- bulk diffusion of Ta in Rh: DFT (r2SCAN) (remark: this method missed its lab check) activation energy including any defect formation 3.71 eV
- bulk diffusion of B in Cu: RPBE (remark: the same calculation in r2SCAN missed its lab check) activation energy including any defect formation 0.88 eV